First-principles data

crystal  space group  functional  result
C10H14N2O6  C2  r2SCAN+rVV10  Bader volume averaged over C sites 7.0 Å³; Bader volume averaged over H sites 5.1 Å³; Bader volume averaged over O sites 16.0 Å³; Bader volume averaged over N sites 10.9 Å³
Fe5Co4Ge  C2/m  r2SCAN  Bader volume averaged over Fe sites 10.9 Å³; Bader volume averaged over Co sites 11.7 Å³; Bader volume averaged over Ge sites 13.9 Å³
HfCoRhCu  Pmmm  r2SCAN  Bader volume averaged over Hf sites 12.2 Å³; Bader volume averaged over Co sites 13.1 Å³; Bader volume averaged over Rh sites 17.4 Å³; Bader volume averaged over Cu sites 12.8 Å³
ScAgGa2  P4/mmm  r2SCAN  Bader volume averaged over Sc sites 11.3 Å³; Bader volume averaged over Ag sites 20.6 Å³; Bader volume averaged over Ga sites 19.1 Å³